formula; space group; method; result
ordered Hg0.5Zn0.5O; R-3m, rhombohedral; an optimally tuned hybrid with spin-orbit coupling; theoretical Eg 2.4 eV
La2SnO5; C2/c, monoclinic; r²SCAN+rVV10; "G 33 GPa; E 85 GPa"